Calculated properties

Compound, Symmetry, Case, Theory, Remark, Result
reaction Ni(tmeda)(C2H5)Cl* → Ni(tmeda)(C2H4)Cl* + H* on Al-terminated NiAl(100), -, tmeda: tetramethylethylenediamine, harmonic transition-state theory on optB88-vdW//rev-vdW-DF2, "the same calculation in rev-vdW-DF2 missed its lab check on barriers; a bond is so stretched that an adsorbate may be little more than its pieces; a pose with a barely broken bond is lower; the path may rise further; only an estimate, as no saddle converged", log₁₀ of the forward rate constant k_f (s⁻¹) at 200 °C 11.9; log₁₀ of the forward rate constant k_f (s⁻¹) at 300 °C 12.2; log₁₀ of the forward rate constant k_f (s⁻¹) at 400 °C 12.4
tetragonal PbTiO3, P4mm, potassium at the lead position, hybrid DFT (HSE06), -, "shortest K–O separation, defect charge -1 2.75 Å; displacement of K from the lattice site in charge state -1 0.29 Å"
α-Al2O3, R-3c, "F on O's site next to La on Al's site, in its lowest form at each charge", hybrid DFT (HSE06), not checked against measurements, "lowest principal elastic dipole moment at charge -1 and E_F = E_v (positive sign: defect expands the lattice) 15.6 eV; elastic dipole P_mid (intermediate eigenvalue, positive for outward expansion of the crystal), charge -1, E_F = VBM 44.9 eV; maximum eigenvalue of the elastic dipole tensor P_ij for q = -1 and E_F = E_VBM (positive = expansive) 47.2 eV"
aluminum nitride AlN, -, "defect pair of zirconium at the aluminum position and zinc at the aluminum position, q = +1, S = 1/2, approximate Cs symmetry", hybrid DFT (HSE06), -, summed spin population Σρ(Al) 0.00 electrons; summed spin population Σρ(N) 0.95 electrons; summed spin population Σρ(Zn) 0.05 electrons; summed spin population Σρ(Zr) 0.00 electrons
MoO2Cl2 adsorbed on Mo(321) precovered with 7.2 CO per nm², -, 1.11 nm² cell, r2SCAN+rVV10//rev-vdW-DF2, "the same calculation in rev-vdW-DF2 missed its lab check on clean surfaces; the layer rearranges into a higher form than its reference, and a lower one may exist; it may split as it lands", E_ad (negative = bound) -4.75 eV
rutile MgF2, -, gold at the magnesium position, hybrid DFT (HSE06), -, "shortest Au–F separation, defect charge +2 1.92 Å; displacement of Au from the lattice site in charge state +2 0.00 Å; shortest Au–F separation, defect charge +1 2.07 Å; displacement of Au from the lattice site in charge state +1 0.01 Å; shortest Au–F separation, defect charge 0 2.08 Å; displacement of Au from the lattice site in charge state 0 0.00 Å"
the reaction SiFI2* → SiFI* + I* on Si-terminated HfSi(210) (axes b < c < a), -, -, r2SCAN+rVV10//rev-vdW-DF2, not checked against measurements, ΔE_r (each adsorbed species calculated separately) -0.02 eV
BF3 adsorbed on Rh(100), -, -, rev-vdW-DF2, -, ΔE_ZPE upon adsorption 0.01 eV; net QTAIM charge on the adsorbate -0.07 e; ΔΦ_ads at an area of 1.16 nm² per adsorbate -0.04 eV; highest-frequency harmonic mode of the adsorbate 1386 1/cm